Computed values

formula, symmetry, functional, Re(ε) at 633 nm, ε″(633 nm)
orthorhombic YHf2N3, No. 71, DFT-r2SCAN, -9.1, 1.2
Sr2RhPt3Bi4, P-4m2, r2SCAN+rVV10, -1.7, 13
orthorhombic NiIn3, No. 62, DFT-r2SCAN, -14, 28
orthorhombic La2RhIrSn4, No. 38, DFT-r2SCAN, 1.4, 16
LaAuSb, P3m1, r2SCAN+rVV10, 5.3, 18
tetragonal Mg5CuIn4, No. 123, DFT-r2SCAN, -32, 18
tetragonal SrMg2Pt4Ge4, No. 121, DFT-r2SCAN, 7.6, 19
hexagonal Y3TiBi5, No. 193, r2SCAN+rVV10, 2.3, 24
LaYIn, I4mm, DFT-r2SCAN, -0.73, 21
tetragonal RhCuZn2, No. 123, DFT-r2SCAN, 2.1, 16
KNi(CO3)2, R-3, r2SCAN+U, 2.2, 1.1
orthorhombic CaPtCd2, No. 62, DFT-r2SCAN, -7.9, 13
tetragonal MnNi6In, No. 123, DFT-r2SCAN, -10, 28
orthorhombic Sc2AgSe, No. 63, DFT-r2SCAN, -2.1, 7.9
HfTiSnC, P63mc, DFT-r2SCAN, 5.4, 18
tetragonal TiCoGa5, No. 123, DFT-r2SCAN, 6.2, 20
monoclinic Zr2CuSb, No. 11, DFT-r2SCAN, 6.9, 16
TiNbGe2As2, P4mm, DFT-r2SCAN, 20, 19
tetragonal Ta2Ir2Au, No. 127, DFT-r2SCAN, 7.1, 21
tetragonal InIrO4, No. 109, DFT-r2SCAN, 6.5, 2.9
SrNi2Zn2, I4/mmm, DFT-r2SCAN, -7.4, 22
tetragonal LaAu2Ge2, No. 139, DFT-r2SCAN, 5.0, 18
hexagonal WRu3, No. 187, DFT-r2SCAN, -7.0, 44
tetragonal Ni2Pt3Cu, No. 123, DFT-r2SCAN, -16, 22